According to r²SCAN, a boron-on-hafnium substitution (BHf) in monoclinic hafnium(IV) oxide (net spin 1 μB at charge 0 and 0 μB at charge -1) (remark: it has rearranged away from the named sites; such barriers missed their lab check, and real ones can be far lower) has a classical electron capture barrier at charge 0 from the configuration coordinate diagram of 1.41 eV.